formula  symmetry  case  method  result  measured
SrAl2ZrO6  P4/mmm  -  r²SCAN  lattice constant a 3.683 Å; unit-cell parameter c 7.376 Å; calculated density 5.456 g/cc; average nearest-neighbor distance 1.979 Å  -
Ge2Si5C5  Cm, #8  -  GGA-PBE  lattice constant a 14.70 Å; lattice parameter b 3.281 Å; unit-cell parameter c 6.661 Å; calculated density 3.668 g/cc; average nearest-neighbor distance 1.890 Å; conventional unit-cell parameter β 103.0 deg  -
BaPO3  P21/c, #14  +1.5% uniaxial strain along [100]  GGA-PBEsol  lattice constant a 6.272 Å; lattice parameter b 6.762 Å; unit-cell parameter c 9.985 Å; calculated density 4.086 g/cc; average nearest-neighbor distance 1.773 Å; shortest Ba–neighbor distance in the first coordination shell 2.697 Å  -
HgZnTe2  R3m, #160  -1% biaxial strain in the (0001) plane  GGA-PBE  lattice constant a 4.479 Å; unit-cell parameter c 22.39 Å; calculated density 6.673 g/cc; average nearest-neighbor distance 2.717 Å; shortest Te–neighbor distance in the first coordination shell 2.664 Å; d_max from Te to its first coordination shell 2.841 Å  -
ZnSnTe2  R-3m, #166  -  GGA-PBEsol  lattice constant a 4.198 Å; unit-cell parameter c 20.82 Å; calculated density 6.888 g/cc; average nearest-neighbor distance 2.929 Å  -
SnSi4Ge5  Cm  +2.4% biaxial strain in the (010) plane  GGA-PBE  lattice constant a 13.73 Å; lattice parameter b 4.008 Å; unit-cell parameter c 10.15 Å; calculated density 4.058 g/cc; average nearest-neighbor distance 2.479 Å; shortest Ge–neighbor distance in the first coordination shell 2.455 Å  -
gadolinium cuprate (Gd2CuO4)  I4/mmm, #139  -1.5% uniaxial strain along [110]  GGA-PBEsol  lattice constant a 3.837 Å; unit-cell parameter c 11.82 Å; calculated density 8.438 g/cc; average nearest-neighbor distance 2.111 Å; shortest Gd–neighbor distance in the first coordination shell 2.255 Å; d_max from Gd to its first coordination shell 2.255 Å  unstrained Gd2CuO4 (tetragonal, I4/mmm): a = 3.89, c = 11.85 Å
VSnPtSe6  P3m1  +0.5% uniaxial strain along [11-20]  rev-vdW-DF2  lattice constant a 3.718 Å; unit-cell parameter c 16.89 Å; calculated density 6.860 g/cc; average nearest-neighbor distance 2.595 Å; shortest V–neighbor distance in the first coordination shell 2.550 Å; d_max from V to its first coordination shell 2.576 Å  -
PtSr2O2S2  Imm2, #44  +1% uniaxial strain along [001]  GGA-PBE  lattice constant a 4.118 Å; lattice parameter b 4.591 Å; unit-cell parameter c 14.30 Å; calculated density 5.730 g/cc; average nearest-neighbor distance 2.291 Å; shortest O–neighbor distance in the first coordination shell 2.056 Å  -
CrPbTlF6  P-31c, #163  -  PBE+U  lattice constant a 6.192 Å; unit-cell parameter c 9.504 Å  -
SnSiO4  Cmmm, #65  -  GGA-PBE  lattice constant a 6.328 Å; lattice parameter b 6.506 Å; unit-cell parameter c 2.979 Å; calculated density 5.708 g/cc; average nearest-neighbor distance 1.854 Å; shortest Si–neighbor distance in the first coordination shell 1.775 Å  -
Au2GdTbMg8  Cmmm, #65  -  PBE+U  lattice constant a 13.65 Å; lattice parameter b 20.62 Å; unit-cell parameter c 4.001 Å  -